Computed values

DFT-HSE06 run on monoclinic hafnia, boron interstitial (Bᵢ), net spin 1 μB at charge +2 and 0 μB at charge +1, in a metastable form at charge +2 (remark: one charge is never the lowest (negative U); the host also self-traps holes; such energies were too low in their lab check) finished: vertical photoluminescence energy for hole capture at charge +1 = 1.57 eV, vertical optical transition energy for hole ionization at q = +2 = 4.41 eV
r2SCAN + transition-state theory run on H interstitial in an amorphous In-Zn mixed oxide (In:Zn = 2:1 by moles of metal), 168-atom sample no. 8 (remark: a learned potential made the glass; the activation energy is too high, to judge by measurements; corrected for the glass's own relaxation) finished: E_a from an Arrhenius fit of the defect diffusivity over 100–400 °C, charge state +1 = 1.24 eV, common logarithm of the pre-exponential diffusion constant D₀ in cm² s⁻¹, charge state +1, 100 to 400 °C = -1.0
LAK ΔSCF on r2SCAN geometries run on amorphous InGaZnO4 (cooled at 270 K/ps), O atom (of a hydroxyl; neighbours In at 2.15 Å (which has 5 O), In at 2.18 Å (6 O), In at 2.43 Å (7 O); H at 0.978 Å; 0.98 Å from the defect) at interstitial H (charge +1; as a hydroxyl; nearest metals In at 2.6 Å, In at 2.7 Å, In at 2.8 Å, Ga at 2.8 Å and Zn at 2.9 Å) (remark: a learned potential made the glass; includes a lasting rearrangement of the glass; without the cell's charged background, about 0.2 eV higher per unit of positive charge) finished: ΔE_B(O 1s) with respect to the pristine-film O average = 1.55 eV
DFT-PBEsol run on hydroxylated α-cristobalite SiO₂(101) (single silanols, 4.9 OH/nm²), band of the torsion of OH bonded to Si (mixed with the bend of OH bonded to Hf; 2 modes per cell) at the reacting site after the step Hf-O-H* + SiCl4 → Hf-O-SiCl3* + HCl (earlier: HfCl4 binds at O-H and loses Cl as HCl, then H2O replaces the grafted group's Cl with OH, releasing HCl (three times)), 1.6 nm² cell (remark: not checked against measurements; a dipole slope is far from the other methods'; the product may have lower forms) finished: infrared intensity per cell for polarization perpendicular to the surface = 34 km/mol
r2SCAN ΔSCF on r2SCAN+rVV10 geometries run on β-Si3N4(0001) with 6.0 NH2 and 6.0 NH per nm², F atom (no bond to the surface; accepting 3 H bonds from N) of reacted ClF3 (split into ClF2 (with no bond to the surface) and F (on N)), coverage 0.67 per nm² (remark: its lab check passed, but had no case like this; other products may be lower) finished: F 1s core ionization energy (relative to the vacuum level of the surface with no adsorbate, calibrated using one experimental peak) = 687.52 eV
DFT-PBEsol run on ε-cobalt monosilicide, zinc atom occupying a cobalt lattice site (Zn_Co) (remark: not checked against measurements) finished: formation energy change ΔE_form for a -1.5% hydrostatic change in cell volume = 123 meV, formation energy change ΔE_form for a +1.5% hydrostatic change in cell volume = -120 meV, formation energy relative to the unstrained crystal at -2% biaxial strain in the (001) plane = 202 meV, formation energy relative to the unstrained crystal at +2% biaxial strain in the (001) plane = -189 meV, ΔE^f (σ ∥ [100], ε = -1%) = 36 meV, ΔE^f (σ ∥ [100], ε = +1%) = -35 meV
harmonic transition-state theory on r2SCAN+rVV10//rev-vdW-DF2 run on CH₂C(ads) → CH₂(ads) + C(ads) on Si-terminated TaSi₂(101̄2) (remark: the same calculation in rev-vdW-DF2 missed its lab check on barriers) finished: decadic logarithm of the forward rate coefficient in s⁻¹ at 200 °C = 1.0, decadic logarithm of the forward rate coefficient in s⁻¹ at 300 °C = 3.1, decadic logarithm of the forward rate coefficient in s⁻¹ at 400 °C = 4.5
HSE06 on r2SCAN geometries run on a-GaZnO (Ga:Zn = 2:1), Ga atom (bonded to 4 O; 2.42 Å from the defect) at an O vacancy (charge 0; the missing O was bonded to 3 Ga; nearest metals Ga at 1.6 Å, Ga at 1.7 Å, Ga at 2.4 Å, Ga at 2.8 Å and Zn at 3.1 Å) (remark: such values missed their lab check; a learned potential made the glass; includes a lasting rearrangement of the glass) finished: C_Q(⁷¹Ga) = -18.2 MHz
r2SCAN+rVV10 run on AlMe2Cl adsorbed on bare anatase TiO2(001), coverage 0.78 per nm², intact (remark: the real surface's reconstruction is left out; at best metastable, as a reacted form is lower in r2SCAN+rVV10) finished: net QTAIM charge of the adsorbate = 0.56 e, ΔE_vac on adsorption = 0.46 eV
DFT-HSE06 run on V_O in a-In-Ga-Zn-O (In:Ga:Zn = 1:4:1), mean over samples (remark: a learned potential made the glass; not checked against measurements) finished: percolation threshold energy for long-range hopping above the most stable site, charge state +2 = 1.54 eV
optB88-vdW//rev-vdW-DF2 run on transfer of one hydrogen atom from adsorbed Mo(NH)Br₃ to the Mo/N-terminated β-Mo₂N(001) surface to leave adsorbed MoNBr₃ (remark: this method puts whole depositions too far uphill; the program warned about an electronic state) finished: ΔE_rxn (species adsorbed separately) = -0.11 eV
transition-state theory on rev-vdW-DF2//r2SCAN+rVV10 run on clean (111) surface of copper, reaction Ru(EtCp)2 → C14H17Ru* + H* (by C-H scission; Ru(EtCp)2 = bis(ethylcyclopentadienyl)ruthenium) at a full inhibitor layer of HCOOH (bound by HCOOH → CHO2* + ½ H2; 6.7 per nm²), less one molecule per cell,, 1.48 nm² cell, gas at 10 Pa (remark: not checked against measurements; an unconfirmed saddle; assumes that the H is carried off; with estimated vibrations) finished: log10(net TOF / s⁻¹) at 150 °C, without competing reactions = -11.7, log10(net TOF / s⁻¹) at 250 °C, without competing reactions = -9.6, log10(net TOF / s⁻¹) at 350 °C, without competing reactions = -8.1
HSE06 on r2SCAN geometries run on a-InZnO (In:Zn = 1:3), O atom (bonded to 4 Zn; 3.16 Å from the defect) at interstitial H (charge -1; as a hydroxyl; nearest metals Zn at 2.4 Å, In at 2.5 Å, Zn at 2.6 Å, In at 2.6 Å and Zn at 2.8 Å) (remark: such values missed their lab check; a learned potential made the glass; metals trap two of the electrons, and in HSE06 such forms are almost never as stable as charge +1; includes a lasting rearrangement of the glass) finished: ¹⁷O QCC (C_Q) = 2.42 MHz
r2SCAN+rVV10 run on wurtzite GaN alloyed with Ca and Nb at 4.17% and 2.08% of the cation sites, respectively, stress-free, one quasi-random Ga45Ca2NbN48 cell, lowest unconstrained path found for polarization reversal in 48 formula units (remark: not checked against measurements) finished: ferroelectric switching barrier = 110.0 meV per formula unit
DFT-HSE06 run on baddeleyite (zirconium dioxide), lanthanum atom occupying a zirconium lattice site (La_Zr) (remark: less sure for a partly filled d or f shell; the host's gap may be too narrow; not checked against measurements) finished: (-1/+1) charge transition level above the VBM = 0.96 eV, (-1/+1) charge transition level below the CBM = 4.30 eV
transition-state theory on optB88-vdW//r2SCAN+rVV10 run on amorphous Al₂O₃ surface bearing 7.2 OH groups per nm², reaction [C5H7O2]* + Ru(tmm)(CO)3 → [C5H7O2]Ru(tmm)(CO)2* + CO (Ru(tmm)(CO)3 = tricarbonyl(trimethylenemethane)ruthenium) at a full inhibitor layer of acetylacetone (enol) (bound by Hacac + OH* → C5H7O2* + H2O; 3.6 per nm²), less one molecule per cell,, 1.11 nm² cell, gas at 10 Pa (remark: not checked against measurements; an unconfirmed saddle; one patch of a glass that a learned potential made; the slab has a lower form; with estimated vibrations) finished: log10(net TOF / s⁻¹) at 150 °C, without competing reactions = -16.3, log10(net TOF / s⁻¹) at 250 °C, without competing reactions = -13.5, log10(net TOF / s⁻¹) at 350 °C, without competing reactions = -11.6